We ran DFT-r2SCAN on Sc2HfAl6 (space group P6/mmm) and found that its ε′(633 nm) is 4.7 and its imaginary part of the dielectric constant at a wavelength of 633 nm is 19.
We ran DFT-r2SCAN on ordered Hf0.25Ti0.75Sb0.5As0.5 (space group P3m1) and found that its ε′(633 nm) is 5.1 and its imaginary part of the dielectric constant at a wavelength of 633 nm is 18.
When Ba3Ta2S7 (space group I4/mmm) is calculated with r2SCAN+rVV10, the ε′(633 nm) is 5.4 and the imaginary part of the dielectric constant at a wavelength of 633 nm is 1.1.
When Cs2Hg2SnBr4 (space group I4/mmm) is calculated with r2SCAN+rVV10, the ε′(633 nm) is 4.3 and the imaginary part of the dielectric constant at a wavelength of 633 nm is 0.15.
When LaCu12Be (space group Fm-3c) is calculated with DFT-r2SCAN, the ε′(633 nm) is -13 and the imaginary part of the dielectric constant at a wavelength of 633 nm is 12.
When BaAuIn4 (space group Cmcm) is calculated with DFT-r2SCAN, the ε′(633 nm) is -16 and the imaginary part of the dielectric constant at a wavelength of 633 nm is 20.
We ran DFT-r2SCAN on Ca3Pt3Zn (space group Cmcm) and found that its ε′(633 nm) is -2.8 and its imaginary part of the dielectric constant at a wavelength of 633 nm is 12.
We ran DFT-r2SCAN on TiPd8Zn2 (space group Immm) and found that its ε′(633 nm) is -4.4 and its imaginary part of the dielectric constant at a wavelength of 633 nm is 32.
When Sc2Ir3Ge (space group R-3m) is calculated with DFT-r2SCAN, the ε′(633 nm) is -2.4 and the imaginary part of the dielectric constant at a wavelength of 633 nm is 21.
When ZrNbSe4 (space group P2/m) is calculated with r2SCAN+rVV10, the ε′(633 nm) is 1.9 and the imaginary part of the dielectric constant at a wavelength of 633 nm is 8.1.
We ran DFT-r2SCAN on Hf3WAl8 (space group R3m) and found that its ε′(633 nm) is 6.3 and its imaginary part of the dielectric constant at a wavelength of 633 nm is 25.
When LaPdGeSi (space group Cmcm) is calculated with DFT-r2SCAN, the ε′(633 nm) is -0.44 and the imaginary part of the dielectric constant at a wavelength of 633 nm is 17.
When Cu3Au2Si (space group Cm) is calculated with DFT-r2SCAN, the ε′(633 nm) is -12 and the imaginary part of the dielectric constant at a wavelength of 633 nm is 16.
We ran DFT-r2SCAN on Zr8Ag (space group I4/mmm) and found that its ε′(633 nm) is -5.1 and its imaginary part of the dielectric constant at a wavelength of 633 nm is 16.
When La8Si5As (space group I-4) is calculated with DFT-r2SCAN, the ε′(633 nm) is 5.6 and the imaginary part of the dielectric constant at a wavelength of 633 nm is 14.
When La3Au2Sn2 (space group C2/m) is calculated with DFT-r2SCAN, the ε′(633 nm) is 0.64 and the imaginary part of the dielectric constant at a wavelength of 633 nm is 15.